First-principles data

At the HSE06 hybrid DFT level, N on O's site next to Nb on Zr's site in monoclinic ZrO2 (P21/c) (charge -1, spin 1/2, on the O site with 4 Zr at a mean 2.21 Å, about C1 symmetry, nucleus: O with 3 Zr at 2.16 to 2.26 Å and 1 Nb at 2.20 Å, 2.2 Å from the atom with the most spin) shows a ¹⁷O HFC principal value A_ii (lowest in magnitude) of 3.04 MHz, a ¹⁷O HFC principal value A_ii (second largest in magnitude) of 3.93 MHz, a largest-magnitude principal value of the ¹⁷O hyperfine tensor of -7.71 MHz and a core spin-polarisation contribution to A_iso(¹⁷O) of 1.71 MHz.
According to HSE06 hybrid DFT, a fluorine dopant on an oxygen site paired with an indium dopant on a hafnium site in m-hafnia (charge +1, spin 1/2, on the O site with 3 Hf at a mean 2.08 Å, about C1 symmetry, nucleus: O with 2 Hf at 2.04 to 2.10 Å and 1 In at 2.09 Å, 2.81 Å from the atom with the most spin) has a ¹⁷O HFC principal value A_ii (lowest in magnitude) of 0.42 MHz, a ¹⁷O HFC principal value A_ii (second largest in magnitude) of 0.68 MHz, a largest-magnitude principal value of the ¹⁷O hyperfine tensor of -14.5 MHz and a core spin-polarisation contribution to A_iso(¹⁷O) of 3.90 MHz.
At the HSE06 hybrid DFT level, a fluorine dopant on an oxygen site paired with a gallium dopant on a hafnium site in ordered Hf0.5Zr0.5O2 (Pc, No. 7) (polar orthorhombic phase, Hf and Zr in alternate (001) planes, charge +1, spin 1/2, on the O site with 2 Hf and 1 Zr at a mean 2.11 Å, about C1 symmetry, nucleus: O with 2 Hf at 2.01 to 2.21 Å and 1 Zr at 2.16 Å, 2.68 Å from the atom with the most spin) (remark: a lower, rearranged state exists) shows a ¹⁷O HFC principal value A_ii (lowest in magnitude) of 0.44 MHz, a ¹⁷O HFC principal value A_ii (second largest in magnitude) of 0.57 MHz, a largest-magnitude principal value of the ¹⁷O hyperfine tensor of -24.4 MHz and a core spin-polarisation contribution to A_iso(¹⁷O) of 6.83 MHz.
At the HSE06 hybrid DFT level, a titanium dopant on a magnesium site paired with a vacant magnesium site in magnesium oxide (charge +2, spin 1, about C2v symmetry, nucleus: O with 5 Mg at 2.04 to 2.07 Å, 3.03 Å from the atom with the most spin, mean of 2 alike) (remark: HSE06, which gave the structure, may spread the hole too far) shows a ¹⁷O HFC principal value A_ii (lowest in magnitude) of 1.19 MHz, a ¹⁷O HFC principal value A_ii (second largest in magnitude) of 3.13 MHz, a largest-magnitude principal value of the ¹⁷O hyperfine tensor of -25.4 MHz and a core spin-polarisation contribution to A_iso(¹⁷O) of 8.47 MHz.